DFT results

In$_{2}$Se (indium(I) selenide) (space group Pnnm), pressurized to 2 GPa by HLE17 => electronic density of states near the Fermi level (within about 0.4 eV) 0.276 states/eV per atom
Zr4NiGe (space group P4/mcc), at 6 GPa by PBEsol => electronic density of states near the Fermi level (within about 0.4 eV) 0.987 states/eV per atom
As8Te3 (space group R-3m), -4.5% biaxial strain in the (0001) plane by optB88-vdW => electronic density of states near the Fermi level (within about 0.4 eV) 0.277 states/eV per atom
NbMoSe4 (space group Pmma) by LDA => electronic density of states near the Fermi level (within about 0.4 eV) 0.575 states/eV per atom